Crystal; Space group; Functional; Computed absorption threshold measured from the band-gap energy [eV]; Direct absorption onset at α = 10 μm⁻¹ [eV]; Direct-transition absorption coefficient α(589 nm) [per μm]; Ideal solar cell efficiency for a 0.5 μm thick absorber with direct absorption only [%]
Ba2AgOsO6; I4/m; r2SCAN shifted to the HSE06 gap; 0.02; 1.24; 29; 32.3
C14H9IN4O2; P2_1; r2SCAN+rVV10 shifted to the HSE06 gap; 0.15; 4.11; 0.00; 6.7